Ge3C in P-6m2, (11-20) surface, 5.4 Å film
functional: GGA-PBEsol
⟨d_NN⟩: 2.086 angstrom
film thickness t from the outermost nuclear positions: 4.687 angstrom
shortest interatomic distance: 1.345 angstrom

MnFeAl2Sn2 in P-4m2, (001) surface, 6.0 Å film
functional: GGA-PBEsol
⟨d_NN⟩: 2.579 angstrom
film thickness t from the outermost nuclear positions: 4.022 angstrom
shortest interatomic distance: 2.437 angstrom

Sb4Se3Te3 in C2/m, (010) surface, 6.2 Å film
functional: GGA-PBEsol
⟨d_NN⟩: 2.692 angstrom
film thickness t from the outermost nuclear positions: 4.322 angstrom
shortest interatomic distance: 2.493 angstrom

CaCl2, film with its surfaces parallel to the (111) planes, about 8 Å thick, with F for the outermost Cl
functional: GGA-PBEsol
⟨d_NN⟩: 2.770 angstrom
thickness between the outermost atoms: 4.713 angstrom
nearest-neighbour distance from a substitution site to the rest of the slab: 2.771 angstrom

TiSi, film with its surfaces parallel to the (010) planes, about 8 Å thick, with Hf for the outermost Ti
functional: GGA-PBE
⟨d_NN⟩: 2.640 angstrom
thickness between the outermost atoms: 6.896 angstrom
nearest-neighbour distance from a substitution site to the rest of the slab: 2.646 angstrom

ZrSnS4 in P2/m, 2D sheet, 5 layers
functional: r2SCAN+rVV10
⟨d_NN⟩: 2.556 angstrom
thickness between the outermost atoms: 26.62 angstrom
avg. interlayer spacing: 5.926 angstrom

Pt3Au2Cu in C2/m, (100) surface, 8.6 Å film
functional: GGA-PBE
⟨d_NN⟩: 2.699 angstrom
film thickness t from the outermost nuclear positions: 7.274 angstrom
shortest interatomic distance: 2.669 angstrom

TiNbO4 in P-421m, (100) surface, 9.4 Å film
functional: LDA
⟨d_NN⟩: 1.875 angstrom
film thickness t from the outermost nuclear positions: 8.978 angstrom
shortest interatomic distance: 1.804 angstrom

hcp Sr in P63/mmc, (10-10) surface, 7.2 Å film
functional: GGA-PBEsol
⟨d_NN⟩: 4.069 angstrom
film thickness t from the outermost nuclear positions: 4.802 angstrom
shortest interatomic distance: 4.069 angstrom

Ni2GeSi in Pmc21, (010) surface, 5.6 Å film
functional: LDA
⟨d_NN⟩: 2.240 angstrom
film thickness t from the outermost nuclear positions: 4.098 angstrom
shortest interatomic distance: 2.201 angstrom

CsScF4 in I-4m2, (100) surface, 12.2 Å film
functional: GGA-PBEsol
⟨d_NN⟩: 2.095 angstrom
film thickness t from the outermost nuclear positions: 9.974 angstrom
shortest interatomic distance: 1.921 angstrom

Ga3PAs2 in Imm2, (100) surface, 5.9 Å film
functional: GGA-PBEsol
⟨d_NN⟩: 2.379 angstrom
film thickness t from the outermost nuclear positions: 4.467 angstrom
shortest interatomic distance: 2.325 angstrom

PbCdSSe in P63mc, (10-10) surface, 7.1 Å film
functional: r²SCAN
⟨d_NN⟩: 2.640 angstrom
film thickness t from the outermost nuclear positions: 8.046 angstrom
shortest interatomic distance: 2.508 angstrom

NbWSi4 in C2/m, (100) surface, 8.0 Å film
functional: GGA-PBE
⟨d_NN⟩: 2.566 angstrom
film thickness t from the outermost nuclear positions: 6.418 angstrom
shortest interatomic distance: 2.545 angstrom

NbAs2 in C2/m, (100) surface, 4.1 Å film
functional: GGA-PBEsol
⟨d_NN⟩: 2.557 angstrom
film thickness t from the outermost nuclear positions: 3.287 angstrom
shortest interatomic distance: 2.523 angstrom

Al3P2As in P3m1, (11-20) surface, 7.8 Å film
functional: GGA-PBEsol
⟨d_NN⟩: 2.354 angstrom
film thickness t from the outermost nuclear positions: 6.574 angstrom
shortest interatomic distance: 2.324 angstrom